Simulation summary

Fm-3m Pt(111) on Pnma YAlO3(100) / r2SCAN+rVV10 / shortest interfacial contact distance: 2.07 Å / interface dipole (ID): 1.37 eV
MoSTe/hafnium nitride iodide bilayer / HSE06 with r2SCAN's spin-orbit shift / computed energy gap of HfNI: 1.37 eV / computed energy gap of MoSTe: 1.49 eV
stack with a mixed oxide of germanium (50%) and molybdenum (50%) between amorphous SiO<sub>2</sub> and amorphous HfO<sub>2</sub> / r2SCAN meta-GGA (remark: a learned potential made the glass) / added thickness: 3.64 Å / (E − E<sub>crystalline</sub> oxide) per cation: 0.161 eV
trititanium aluminide (10-10)/bcc tungsten(100), lattice match 3 / r2SCAN+rVV10 / W<sub>sep</sub>: 5.19 J m⁻² / shortest interfacial contact distance: 2.52 Å / work function difference (Ti<sub>3</sub>Al minus W): -0.802 eV